First-principles data

[r2SCAN+rVV10] S-adsorbed Ir(100) (θ = 3.4 S/nm², initially adsorbate-free surface), 1.18 nm² cell (remark: this method missed its lab check on level shifts): work function = 5.36 eV, change in work function from the unmodified surface = -0.37 eV
[RPBE on rescaled r2SCAN geometries] TiSi₂ in Fddd, No. 70, isolated [001] wire in vacuum, 0.43 nm in diameter,, with a the shortest axis and c the longest, 9 atoms per repeat, as Ti3Si6 (remark: this method missed its lab check on elements' work functions; partly reconstructed from the ideal cut; counted from a Fermi level inside its gap): work function = 4.11 eV
[rev-vdW-DF2] CH₂CHCH₂ adlayer on the Al-terminated Ni₂Al₃(101̄1) surface, 1.21 nm² cell: work function (6.6 per nm²) = 4.54 eV, mean Bader charge per adsorbate (6.6 per nm²) = -1.04 e, work function (7.4 per nm²) = 4.63 eV, mean Bader charge per adsorbate (7.4 per nm²) = -0.84 e
[r2SCAN+rVV10] I-adsorbed Ru(0001) (θ = 4.0 I/nm², initially adsorbate-free surface), 0.76 nm² cell (remark: this method missed its lab check on level shifts): work function = 4.29 eV, change in work function from the unmodified surface = -0.78 eV
[rev-vdW-DF2] BH* on Rh(100), 1.16 nm² cell: work function (0.9 per nm²) = 5.39 eV, mean Bader charge per adsorbate (0.9 per nm²) = 0.11 e, work function (2.6 per nm²) = 5.41 eV, mean Bader charge per adsorbate (2.6 per nm²) = 0.12 e, work function (5.2 per nm²) = 5.42 eV, mean Bader charge per adsorbate (5.2 per nm²) = 0.11 e
[PBEsol on rescaled r2SCAN geometries] Nb in Im3̄m, No. 229, isolated [100] wire in vacuum, 2.05 nm in diameter,, 60 atoms per repeat (remark: this method missed its lab check on elements' work functions): work function = 4.06 eV
[DFT-r2SCAN] Pt₂Si in I4/mmm, No. 139, isolated [100] wire in vacuum, 0.63 nm in diameter,, 8 atoms per repeat, as Pt5Si3 (remark: this method missed its lab check on elements' work functions; partly reconstructed from the ideal cut; counted from a Fermi level inside its gap): work function = 5.15 eV